Calculated properties

crystal; case; theory; remark; result
fcc Ir(111) with a single N adatom per supercell; surface area per cell: 102 Å²; PBEsol with spin–orbit coupling + Boltzmann transport; the same calculation in r2SCAN missed its lab check; "diffuse scattering fraction 1 - p (0 for specular scattering) 0.689; Δρ·d per surface, thick-film limit 4.29 μΩ cm nm; σ_diff per defect 19.9 Å²; Δ(ρt) relative to the clean surface, per defect per nm² 1.24 μΩ cm nm"
bare W(110) vs. amorphous Si3N4, NH2 and NH densities 4.3 and 4.3 nm⁻²; "initial uptake of MoCl5 after the inhibitor acetic acid (100 Pa; a layer with a one-molecule gap in each cell wherever it stays), precursor pressure of 10 Pa"; transition-state theory on r2SCAN+rVV10 (no better than guessing on published processes); "this method missed its lab check on sticking probabilities; first steps on ideal surfaces, not a film's selectivity; one patch of a glass that a learned potential made; the slab has a lower form; this approach missed its lab check on selectivity; uptake on Si3N4 is rough; uptake on W(110) is rough"; lg of the substrate-to-substrate uptake rate ratio, W(110) divided by Si3N4, T = 250 °C 0.0
the fourth intermediate in the aqueous cleavage of the Si-N bond of Si(NH2)3-N(SiH3)2 (a cluster model of silicon nitride) by water (helped by NH4⁺); "3 further explicit waters, etchant at 1 mol/L, associative path; at this point: adduct"; B3LYP-D4/C-PCM; -; Si–N distance to the leaving group 1.816 Å
gas-phase reaction Ru(C2H5)Cp(CO)2 + C6H5OH → Ru(OC6H5)(C2H5)(CO)2 + CpH; "second reactant: a molecular model of a phenolic hydroxyl; surface modeled: an oxidised carbon mask, or a resist"; ωB97X-D3(BJ); the new group bends back onto the metal, which a surface may not allow; "length of the newly formed Ru–O bond in the first product 2.06 Å; Mayer bond order of the new Ru-O bond in the first product 0.50; Hirshfeld stockholder charge on the first product's ruthenium atom 0.38 e"
amorphous MoO3 with 4.1 OH/nm² (model of the native oxide on Mo); "reaction O-H* + Hf(NMe2)4 → O-Hf(NMe2)3* + HNMe2 (Hf(NMe2)4 = tetrakis(dimethylamido)hafnium) at a full inhibitor layer of aniline (bound by aniline + OH* → C6H6N* + H2O; 2.7 per nm²), less one molecule per cell,, simulation cell cross-section 1.46 nm²"; HSE06-D3(BJ)//r2SCAN+rVV10; "not checked against measurements; one patch of a glass that a learned potential made"; "ΔE_rxn (separated reactants → adsorbed products) -3.05 eV; ΔE, separated reactants → separated products -1.83 eV"
dissociative ionization of gaseous IrH(CO)4 by electron impact to give IrH(CO)3 + CO⁺ + 2 e⁻; -; r2SCAN-D4//ωB97X-D3(BJ); not checked against measurements; thermochemical threshold at 0 K 15.25 eV
non-crystalline InGaZnO4 formed by cooling at 3 kelvin per picosecond; "In atom (neighbours O at 2.05, 2.09, 2.12, 2.21, 2.40 and 2.42 Å; nearest metal Zn at 3.12 Å; 3.22 Å from the defect) at interstitial H (charge 0; as H on metal; nearest metals Zn at 1.8 Å, Ga at 2.2 Å, Zn at 2.4 Å, Zn at 2.6 Å and Ga at 2.7 Å)"; LAK on r2SCAN geometries; "a learned potential made the glass; the isotropic part lacks core polarization; this form is never the stable one in HSE06"; "isotropic hyperfine constant A_iso of ¹¹⁵In -42.9 MHz; principal value of A(¹¹⁵In) with the smallest magnitude -41.2 MHz; second-strongest principal hyperfine coupling to the indium-115 nucleus -42.1 MHz; ¹¹⁵In hyperfine coupling tensor principal component (largest in magnitude) -45.2 MHz"
wurtzite ZnO doped with Ga (4.17% of cation sites), charge-compensated by cation vacancies (2.08% of cation sites); zero stress, one Zn45Ga2O48 special quasirandom structure (SQS); r2SCAN meta-GGA; not checked against measurements; electromechanical coupling coefficient k_t² 7.5 %
1.85 at.% Te-substituted Si (Fd-3m, impurity density 9.2×10²⁰ cm⁻³); without spin-orbit coupling, periodic arrangement of neutral dopant atoms, undoped bulk r2SCAN cell dimensions; r2SCAN meta-GGA; the same calculation in HSE06 missed its lab check; "Fermi level position with respect to the valence band edge (E_F − E_v) 1.074 eV; electron optical effective mass 0.408 m₀; unscreened plasma frequency 2.49 eV"
pseudomorphic V on Au(100); -; DFT (PBEsol); the same calculation in r2SCAN+rVV10 missed its lab check on wetting; "ΔE per atom for adding monolayer 1 from unstrained bulk metal (< 0 for wetting) 1.22 eV; areal energy cost of depositing the first monolayer from the bulk metal (negative if favorable) 2.34 J/m^2; energy cost per atom of placing the first monolayer in the second layer, with the substrate's top layer above it -1.26 eV"
(101) surface of α-cristobalite SiO2 with a single-silanol density of 4.9 nm⁻²; "Cl atom (in Cl3H2Hf2O3; bonded to Hf; accepting an H bond from O; one of 3 alike) of the adsorbed product of the step Hf-O-H* + HfCl4 → Hf-O-HfCl3* + HCl (earlier: HfCl4 binds at O-H and loses Cl as HCl, then H2O replaces the grafted group's Cl with OH, releasing HCl (three times)), surface concentration Γ = 0.61 nm⁻²"; r2SCAN+rVV10; the product may have lower forms; "interatomic distance between bonded Cl and Hf atoms 2.41 Å; H-to-acceptor distance in the hydrogen bond received from oxygen 2.43 Å; vertical distance above the highest heavy atom of the adsorbate-free surface 2.0 Å"
w-AlN with 25% of the cation sites occupied by Mg and 25% by Hf (dopants in every other c-plane only); unstrained Al24Mg12Hf12N48 supercell; DFT-LDA; the same calculation in r2SCAN+rVV10 missed its lab check; electromechanical coupling coefficient k_t² 21.0 %